a free-standing (-111) film of 8 cation layers cut from monoclinic (P21/c) HfO2, with 4 × (O replaced by 2 F) on each face per 44 Å² cell by one-shot HSE06 on r²SCAN+rVV10 orbitals and geometries (remark: this method missed its lab check; the k-mesh can miss a band edge) => ionization energy from the bulk VBM averaged over both surfaces 10.71 eV
a free-standing (011) film of 8 cation layers cut from polar orthorhombic (Pca21) Hf0.5Zr0.5O2, polar axis c, Hf and Zr in alternate planes, with 1 × (OH⁻ added on the positive face and H⁺ added on the negative face) per 37 Å² cell by r²SCAN+rVV10 (remark: the same calculation in HSE06 missed its lab check; sensitive to the arrangement of H; the k-mesh can miss a band edge) => ionization energy (IE) from the bulk VBM at the face with positive polarization charge 7.39 eV, bulk-referenced ionization potential of the negatively polarized surface 6.15 eV
Pca2_1 ZrO2 (010) slab in vacuum (8 cation layers), top and bottom surfaces each with 2 adsorbed H2O per 27 Å² cell, polar direction c by HSE06 on r²SCAN+rVV10 geometries (remark: this method missed its lab check; sensitive to the arrangement of H; the k-mesh can miss a band edge) => ionization energy from the bulk VBM averaged over both surfaces 7.97 eV